First-principles data

| crystal | space group | theory | remark | calculated optical gap (first bright exciton, based on the G₀W₀ band gap) [eV] |
|---|---|---|---|---|
| NdHBr2 | P6_3/mmc, no. 194 | the Bethe-Salpeter equation (on r2SCAN's bands, from G0W0's gap) | 4f levels left out | 5.15 |